Within RPBE on rescaled r²SCAN geometries, interstitial He in RhAl (Pm-3m) (under 1 bar of He, if no compound forms) (remark: not checked against measurements) is found to have a log10 of the solubility in He atoms per host atom (100 °C) of -79.4, a log10 of the solubility in He atoms per host atom (400 °C) of -46.4 and a log10 of the solubility in He atoms per host atom (800 °C) of -31.1. Within r2SCAN meta-GGA, helium at an interstitial site (Heᵢ) in TaC (Fm3̄m) (in equilibrium with helium at 1 bar, assuming no compound precipitates) (remark: not checked against measurements) is found to have a log10 of the solubility in He atoms per host atom (100 °C) of -87.7, a log10 of the solubility in He atoms per host atom (400 °C) of -51.5 and a log10 of the solubility in He atoms per host atom (800 °C) of -34.8.